DFT results

Compound	Space group	Functional	Formation energy [eV per atom]
Ti8Ru5Ir	P1	DFT-r2SCAN	-0.75